Q: What does r²SCAN+rVV10 give for amorphous HfO2 with 6.7 OH per nm², after replacing 5.0 OH per nm² by Br (1.20 nm² cell) (remark: a rebuilt layer, which a real surface needn't reach; from a provisional projection; one patch of a glass that a learned potential made)?
A: The ⟨ICOHP⟩ of intact Hf–O back bonds, before modification, surface Hf sites taking up 1 added Br is -4.76 eV and the ⟨ICOHP⟩ of intact Hf–O backbonds, after modification, surface Hf with 1 added Br is -4.68 eV.